RbAuSeS2 (C2/c) by PBEsol (remark: doubtful) => hole mass (harmonic mean over directions) 0.705 m_e
orthorhombic Ag2Cs2Se4Ti (C222, orthorhombic) by r2SCAN => hole mass (harmonic mean over directions) 0.761 m_e
MgLu2SiO6 (R-3) by PBEsol (remark: doubtful) => hole mass (harmonic mean over directions) 2.176 m_e
ScInWO6 (P-31c) by r2SCAN (remark: doubtful) => hole mass (harmonic mean over directions) 2.048 m_e